CaRh3Ge2 (calcium rhodium germanide) (P6/mmm) by HSEsol (remark: doubtful) -> electronic density of states near the Fermi level (within about 0.4 eV) 0.299 states/eV per atom
Nb5Te4 (niobium telluride) (I4/m), B substituting for Te (B_Te), 1 in 12 by r2SCAN+SOC -> electronic density of states near the Fermi level (within about 0.4 eV) 0.541 states/eV per atom
Ca3Pd2Ga3Ge (calcium palladium gallium germanide) (P31m) by DFT-HSE06 -> electronic density of states near the Fermi level (within about 0.4 eV) 0.309 states/eV per atom
Ru-Pt-Cu-Al compound RuPt4Cu2Al (P4/mmm), neutral Al antisite on the Ru site (Al_Ru), 32-atom cell by DFT-r2SCAN -> electronic density of states near the Fermi level (within about 0.4 eV) 0.756 states/eV per atom
V-Ru-In compound V2Ru3In (P4/mmm), neutral In antisite on the vanadium site (In_V), 24-atom cell by DFT-r2SCAN -> electronic density of states near the Fermi level (within about 0.4 eV) 0.775 states/eV per atom
Ba-Au compound Ba3Au4 (R-3) by r2SCAN+D3(BJ)-ATM+SOC -> electronic density of states near the Fermi level (within about 0.4 eV) 0.547 states/eV per atom
Ca4Al3Si (calcium aluminum silicide) (Pmm2) by DFT (LDA) -> electronic density of states near the Fermi level (within about 0.4 eV) 0.613 states/eV per atom
Sc3ZnAl3Ge2 (scandium zinc aluminum germanide) (P31m), Si substituting for Ge (Si_Ge), 1 in 6 by DFT-r2SCAN -> electronic density of states near the Fermi level (within about 0.4 eV) 0.431 states/eV per atom
Ti3As (I-4) by r2SCAN+rVV10 -> electronic density of states near the Fermi level (within about 0.4 eV) 0.785 states/eV per atom
PtNi2Te3S3 (R3) by rev-vdW-DF2 -> electronic density of states near the Fermi level (within about 0.4 eV) 0.455 states/eV per atom
Sr-Mg-Ag compound Sr3MgAg8 (Cm), neutral Mg antisite on the Sr site (Mg_Sr) (next to 12 Ag, 3 Mg and 1 Sr), 36-atom cell by DFT-PBEsol -> electronic density of states near the Fermi level (within about 0.4 eV) 0.475 states/eV per atom
In3B3P5As (P3m1) by DFT-r2SCAN -> electronic density of states near the Fermi level (within about 0.4 eV) 0.090 states/eV per atom
CaAl2Si2 (P63/mmc), neutral Ca vacancy, 30-atom cell by DFT-r2SCAN -> electronic density of states near the Fermi level (within about 0.4 eV) 0.236 states/eV per atom
Mg4Hf4SbAs3 (Amm2) by DFT-HSE06 -> electronic density of states near the Fermi level (within about 0.4 eV) 0.355 states/eV per atom, enthalpy of mixing ΔH_mix from the I4/mmm end members MgHfSb and MgHfAs 14.71 meV atom⁻¹
NbW3Se6Te2 (Pm), neutral Te antisite on the Se site (Te_Se) (site 3 of 6), 24-atom cell by DFT-r2SCAN (remark: doubtful: the cells may differ in a second way, such as a distortion that only some of them made, so their differences needn't come from the stated change) -> electronic density of states near the Fermi level (within about 0.4 eV) 0.265 states/eV per atom
HfZr2N (hafnium zirconium nitride) (R-3m) by vdW-DF-cx -> electronic density of states near the Fermi level (within about 0.4 eV) 0.977 states/eV per atom